1. ordered PbZr0.5Ti0.5O3 (No. 25), ε_[001] = -2%, uniaxial: DFT-PBE longest Pb–neighbour distance in the first coordination sphere 2.572 angstrom, average lateral strain 0.511 %